Formula, Case, Method, Remark, Result
interstitial H near the interface of nitrided SiO2 on Si0.75Ge0.25(110) strained to Si, "depth of 0.5 Å in amorphous SiO₂ from interface 1, 1 N neighbor(s) in charge state +1, 1 Si neighbor(s) in charge state -1", TASK, "one site in one model; a metastable level in HSE06; the H stays a proton, with its electrons on the stack's own atoms; the same calculation in HSE06 missed its lab check", thermodynamic charge-state transition energy (0/-1) from the valence band top of Si₀.₇₅Ge₀.₂₅ 0.28 eV
N on Si's site with added H near the interface of pseudomorphic Si0.75Ge0.25 on Si(001), 7.9 Å into the Si0.75Ge0.25 from interface 1, DFT (r2SCAN), one site in one model; one charge is only metastable; the passivant doesn't stay bonded at the defect; the same calculation in HSE06 missed its lab check, thermodynamic charge-state transition energy (+1/0) from the valence band top of Si₀.₇₅Ge₀.₂₅ -0.53 eV; thermodynamic charge-state transition energy (0/-1) from the valence band top of Si₀.₇₅Ge₀.₂₅ 0.92 eV
V_Si near the interface of HfO₂/SiO₂ on Si₀.₇₅Ge₀.₂₅(001) strained to Si, "3.1 Å from interface 1 into the Si₀.₇₅Ge₀.₂₅, whose upper (001) face abuts SiO₂", hybrid DFT (HSE06), one site in one model; one charge is only metastable; this method missed its lab check, thermodynamic charge-state transition energy (+1/0) from the valence band top of Si₀.₇₅Ge₀.₂₅ -0.10 eV